Calculated properties

- rhombohedral YPo in No. 166: GGA-PBEsol ΔEf -0.99 eV per atom
- Na2BeGeP2 in P3m1: N12 ΔEf -0.28 eV per atom
- TaTiNb5Pd in Immm: optB88-vdW (remark: doubtful: it includes the strain energy of another functional's geometry) ΔEf -0.05 eV per atom
- tetragonal PbZnS2 in No. 122: r²SCAN ΔEf -0.67 eV per atom
- filled skutterudite LaRu4Sb12: r2SCAN+rVV10 ΔEf -0.42 eV per atom
- rhombohedral Li3PtPd8 in No. 166: GGA-PBEsol ΔEf -0.08 eV per atom
- tetragonal La2HfRh4Ge3 in No. 115: GGA-PBEsol ΔEf -0.92 eV per atom
- orthorhombic iron diboride in No. 59: PET-OMat-S (machine-learned potential) ΔEf -0.27 eV per atom
- Rh4Ga3Ge in R3: MACE-MPA-0 (machine-learned potential) ΔEf -0.65 eV per atom
- rhombohedral TiMoSnS6 in No. 146: r²SCAN (remark: doubtful: it includes the strain energy of another functional's geometry) ΔEf -0.80 eV per atom
- triclinic CsSe3 in No. 2: GGA-PBEsol ΔEf -0.53 eV per atom
- hexagonal MoMnIr6 in No. 187: r²SCAN (remark: not the ground state) ΔEf -0.28 eV per atom
- trigonal MoWSi2C4 in No. 156: RPA@r2SCAN ΔEf 0.21 eV per atom
- cubic K2NbRuO6 in No. 225: MACE-MPA-0 (machine-learned potential) ΔEf -1.96 eV per atom
- orthorhombic Ge2TiSiO8 in No. 47: DFT-LDA (remark: doubtful: it includes the strain energy of another functional's geometry) ΔEf -2.64 eV per atom
- orthorhombic Au2AlInS4 in No. 17: r²SCAN (remark: doubtful: it includes the strain energy of another functional's geometry) ΔEf -0.56 eV per atom